Simulation summary

| Formula | Symmetry | Method | Remark | Result |
|---|---|---|---|---|
| Cd3As2O8 | P-1 | HSEsol | without LO-TO splitting | highest Γ-point phonon frequency 876 1/cm |
| SnGe5C2 | Cmm2 | LDA | - | minimum optical phonon frequency ω_min at the Γ point (imaginary modes negative) 88.26 1/cm |
| Ta3W2Ru | P4/mmm | SOGGA | - | formation enthalpy -0.21 eV/atom |
| Ga6PSb5 | P3m1 | PBEsol | - | elastic modulus C44 26.30 GPa; VRH Poisson's ratio 0.256; Vickers hardness H_V from an empirical formula 4.808 GPa; longitudinal sound velocity v_l (polycrystalline) 4.236 km/s; transverse sound velocity v_t of the polycrystalline aggregate 2.425 km/s; Debye temperature derived from elastic moduli 267.2 K |